Q: What does PBEsol ΔSCF on r2SCAN+rVV10 geometries give for a Si atom (bonded to 2 H, and to O and Al of the surface) of intact adsorbed SiH2 on clean (0001) face of Al$_{2}$O$_{3}$ in the alpha phase (adsorbate coverage of 0.73 per nm²) (remark: not checked against measurements; at best metastable, as a reacted form is lower)?
A: The Si 2p3/2 CLS relative to Si coordinated to 2 H in an isolated SiH$_{2}$ molecule is -3.02 eV.

Task: estimate the r2SCAN ΔSCF on r2SCAN+rVV10 geometries result for a Si atom (bonded to H and 3 N, and to O of the surface) of intact adsorbed SiH(NMe2)3 on clean monoclinic HfO$_{2}$($\bar{1}$11) surface (adsorbate coverage of 0.76 per nm²) (remark: not checked against measurements).
Answer: Si 2p3/2 core-level binding energy shift relative to Si bonded to H and 3 N in SiH(NMe2)3 vapor 0.78 eV, initial-state part of the Si 2p3/2 shift (relative to Si bonded to H and 3 N in gaseous SiH(NMe2)3) 2.22 eV and final-state (screening) part of the Si 2p3/2 shift (relative to Si bonded to H and 3 N in gaseous SiH(NMe2)3) -1.44 eV

Q: What does HSE06 ΔSCF on r2SCAN+rVV10 geometries give for a Si atom (in Cl3Si; bonded to 3 Cl, and to Zr of the surface) of the adsorbed product of the step SiCl3* → SiCl2* + Cl* (earlier: Si2Cl6 dissociates at its bond to SiCl3; SiCl3 = trichlorosilyl) on clean monoclinic ZrO$_{2}$($\bar{1}$11) surface (adsorbate coverage of 0.75 per nm²) (remark: not checked against measurements; the product may have lower forms)?
A: The ΔE$_{B}$(Si 2p3/2) relative to Si coordinated by 3 Cl and one Si in Si$_{2}$Cl$_{6}$ gas is -2.74 eV.

Q: What does RPBE ΔSCF on r2SCAN+rVV10 geometries give for a Si atom (bonded to 2 F, and to 3 Mo of the surface) of intact adsorbed SiF2 on bare Mo(110) slab (adsorbate coverage of 0.89 per nm²) (remark: not checked against measurements)?
A: The work-function-corrected Si 2p3/2 binding energy shift vs. Si with 2 bonded F neighbours in SiF$_{2}$ vapour (Φ of the adsorbate-free surface added) is -5.13 eV.